Computed values

- Li<sub>2</sub>Pd<sub>5</sub>Pb (P4/mmm, tetragonal): DFT-r2SCAN net magnetic moment 0.0 μB/atom
- 6R-lead iodide (R-3m, rhombohedral): vdW-DF3-opt2 net magnetic moment 0.0 μB/atom